Computed values

Formula & Space group & Theory & Calculated energy gap [eV] \\
\hline
BaAg$_{2}$Ga$_{3}$ & P6/mmm & DFT-HSE06 & 0.00 \\